SiI2OC(CH3)(CHC(CH3)(O)) adsorbed on Ni/Si-terminated NiSi(010) (axes b < a < c)
functional: rev-vdW-DF2
longest C–O bond in the adsorbed species: 1.44 Å
oxygen–silicon bond length in the adsorbate: 1.66 Å
longest Si–I bond in the adsorbed species: 2.58 Å